Simulation summary

r2SCAN predicts that Bi5CuS8 [#5] (for T = 300 K) has a lattice thermal conductivity (a) of 1.1 W/(m K), a lattice thermal conductivity (b) of 1.8 W/(m K) and a lattice thermal conductivity (c) of 0.83 W/(m K).
r2SCAN gives YRh2Si2 [#139] a resistivity at 300 K of 19.0 μΩ cm.
r2SCAN gives Sr3ScRhO6 [R-3c] (remark: without LO-TO splitting) a top optical phonon of 615 cm⁻¹.
HSE06 + spin-orbit coupling predicts that n-type carriers in lanthanum fluoride sulfide [#129] has a highest power factor over relaxation time (300 K) of 3.2 ×10¹⁰ W/(m K² s), a highest power factor over relaxation time (600 K) of 8.8 ×10¹⁰ W/(m K² s) and a highest power factor over relaxation time (900 K) of 16 ×10¹⁰ W/(m K² s).
r2SCAN predicts that Li2CeMgSe4 [#10] (remark: without LO-TO splitting) has a top optical phonon of 277 cm⁻¹.
r2SCAN gives NaScSi2O6 pyroxene (for T = 300 K) a lattice thermal conductivity of 4.9 W/(m K), an isotopically pure lattice thermal conductivity of 4.9 W/(m K), a lattice thermal conductivity in 100 nm grains of 3.8 W/(m K), a lattice thermal diffusivity of 2.0 mm²/s, an isochoric heat capacity of 2.44 MJ/(m³ K) and a heat capacity weighted anharmonic linewidth percent of frequency of 2.1.
r2SCAN+U gives CoF2 [P42/mnm] a mean phonon frequency (Co) of 221 cm-1 and a mean phonon frequency (F) of 294 cm-1.
r2SCAN predicts that MgHgS2 [#115] (remark: signs depend on the cell's orientation) has a piezoelectric stress coefficient (e15) of -0.48 C/m² and a piezoelectric stress coefficient (e31) of -0.41 C/m².